DFT results

Within r2SCAN, lanthanum tungsten nitride (Pmc2_1) is found to have a volumetric mass density of 9.275 g/cm³, an average nearest-neighbor distance ⟨d_NN⟩ of 2.015 Å, a cell length a of 3.955 Å, a lattice parameter b of 5.684 Å, a lattice constant c of 5.810 Å and a ⟨d⟩ from the La site to its 8 NNs of 2.710 Å.
Within HSE06, RbLi2Bi (Pmmn) is found to have a volumetric mass density of 4.103 g/cm³, an average nearest-neighbor distance ⟨d_NN⟩ of 3.039 Å, a cell length a of 4.874 Å, a lattice parameter b of 7.450 Å, a lattice constant c of 6.874 Å and a ⟨d⟩ from the Rb site to its 12 NNs of 3.889 Å.
CsK2P (Fm-3m) was studied in r2SCAN, where its volumetric mass density equals 3.002 g/cm³, its average nearest-neighbor distance ⟨d_NN⟩ equals 3.517 Å, its cell length a equals 8.121 Å and its ⟨d⟩ from the Cs site to its 8 NNs equals 3.517 Å.
Within r2SCAN+D3(BJ), Zr2TeSe (Imma) is found to have a volumetric mass density of 6.893 g/cm³, an average nearest-neighbor distance ⟨d_NN⟩ of 2.800 Å, a cell length a of 5.202 Å, a lattice parameter b of 5.240 Å, a lattice constant c of 13.75 Å and an average distance d_avg from Te to the 5 nearest atoms of 2.945 Å.